Simulation summary

| crystal | space group | system | theory | remark | defect formation enthalpy ΔHf [eV] |
|---|---|---|---|---|---|
| V3Au2 | I4/mmm | neutral V vacancy (8-fold site), 25-atom cell, Au-rich | MS0 | doubtful: it includes the strain energy of another functional's geometry | 2.4 |